Computed values

crystal & system & method & remark & average M–O_3c bond length on the negative polar face [Å] & mean Bader charge q_B of oxygen with 3 cation neighbours at the negatively polarised face [e] & average M–O_4c bond length on the negative polar face [Å] & mean Bader charge q_B of oxygen with 4 cation neighbours at the negatively polarised face [e] & mean bond length ⟨d⟩ between OH and its 1 cation neighbour on the face with negative bound charge [Å] & mean Bader charge of OH ligands bound to 1 cation on the face at the negative end of the polarization [e] \\
\hline
vacuum-separated HfO2 (111) slab containing 2 cation planes and constructed from the non-centrosymmetric orthorhombic structure (space group Pca2_1) & polar axis ∥ c, double-sided H2O adsorption at 4 per 45 Å² per face & r2SCAN+rVV10 & not checked against measurements & 2.10 & -1.31 & 2.18 & -1.34 & 2.05 & -0.66 \\